Computed values

HSE06 predicts that CdSSeSn [No. 187] (remark: without LO-TO splitting) has a highest Γ-point phonon frequency of 233 cm-1.
HSE06 predicts that CuAgZnSiSe4 [I-4] has a mean atomic volume of 23 A^3/atom.
HSE06 gives BeC2 [No. 136] (remark: doubtful: it includes the strain energy of another functional's geometry) an enthalpy of formation of 0.8 eV/atom.
DD-r²SCANH predicts that h-BN (+3% [1-100]/[0001] shear strain) has a calculated electronic band gap of 6.7 eV. In the lab, unstrained BN (hexagonal, P63/mmc) shows a band gap of 5.8 eV (298 K).
PET-OMAD-S (machine-learned potential) gives Hg3Se7Zn4 [No. 119] a shear modulus (VRH average) of 20.95 GPa, an aggregate Young's modulus Y (VRH) of 55.96 GPa, a C11 of 89.55 GPa, a C12 of 30.57 GPa, a C13 of 48.76 GPa and a C33 of 74.77 GPa.
r²SCAN+D3(BJ) predicts that AgCu5 [No. 123] has an electronic density of states near the Fermi level (within about 0.2 eV) of 0.284 states/eV per atom.
r2SCAN predicts that SrPt4Ag [F-43m] (on the lattice of CaPt4Ag) has an EPC constant λ of 0.354 and an electron mean free path (EMFP) at 300 K of 7.287 nm.
r2SCAN gives ordered Hg0.75Zn0.25S0.5Te0.5 [No. 25] (+2.4% equibiaxial strain in (001), other strain components zero) a lowest Γ-point phonon frequency excluding acoustic modes (imaginary reported as negative) of 11.63 cm-1.
PBEsol gives La8AgAuAl2 [I4/mmm] (remark: doubtful: the cell and its end members may not have kept one structure) an excess enthalpy over a mechanical mixture of P4/mmm La4AgAl and P4/mmm La4AuAl of -3.075 meV per atom.
r2SCAN predicts that ordered GaP0.6Sb0.4 [No. 160] (+1.6% uniaxial strain parallel to [11-20]) has a strain energy of 1.972 meV per atom and a uniaxial stress (tension positive) of 1.677 GPa.
PET-OMAD-S (machine-learned potential) gives Ag2AlBa2 [No. 71] a lowest Γ-point phonon frequency excluding acoustic modes (imaginary reported as negative) of 61.96 cm-1.
BEEF-vdW predicts that Ag3Al2Zn3 [No. 189] (remark: doubtful: it includes the strain energy of another functional's geometry) has an enthalpy of formation of 0.1 eV/atom.
BEEF-vdW predicts that Mg2LaHgP3 [P63/mmc] has a bulk modulus of 59 GPa.
r2SCAN gives BiInSb2Te6 [No. 44] a shear modulus (VRH average) of 11.89 GPa, an aggregate Young's modulus Y (VRH) of 32.70 GPa, a Poisson's ratio from the Hill-averaged bulk and shear moduli of 0.375, an isotropic aggregate VP of 2.951 km s⁻¹, a shear sound speed (polycrystalline) of 1.320 km s⁻¹ and an elastic Debye temperature θD of 139.0 K.
r2SCAN predicts that AlAs3Ga4N2 [No. 160] ((0001)-plane biaxial strain: +0.5%) has a lowest Γ-point phonon frequency excluding acoustic modes (imaginary reported as negative) of 49.86 cm-1.
r2SCAN predicts that CaGa3Zn [No. 119] has an electronic density of states near the Fermi level (within about 0.2 eV) of 0.193 states/eV per atom.
HSE06 predicts that NOY2 [No. 12] has an electronic density of states near the Fermi level (within about 0.4 eV) of 0.221 states/eV per atom.
PET-OMAD-S (machine-learned potential) gives AsB3N2 [No. 156] a mean atomic volume of 8 A^3/atom.
PBEsol+D3(BJ) gives AlH5Li2 [No. 123] a calculated direct band gap of 1.656 eV.
HSE06+D3(BJ) predicts that Al2TeSeAt2 [P-1] has an enthalpy of formation of -0.8 eV/atom.
r2SCAN gives CuAl3As2Se2 [P-4m2] a reciprocal of the direction-averaged inverse hole effective mass of 0.498 mₑ, a shear modulus (VRH average) of 37.53 GPa, an aggregate Young's modulus Y (VRH) of 96.39 GPa, a C11 of 137.7 GPa and a C12 of 31.02 GPa.
rMS-RPBEl gives AsBiLa2 [No. 166] an electronic density of states near the Fermi level (within about 0.2 eV) of 0.147 states/eV per atom.
r2SCAN gives HfVAl [P4/nmm] a mean atomic volume of 17 A^3/atom.
MEAM (force field) gives B2 CoAl [Pm-3m] (+1.2% shear strain between [110] and [001]) a lowest Γ-point phonon frequency excluding acoustic modes (imaginary reported as negative) of 290.8 cm-1.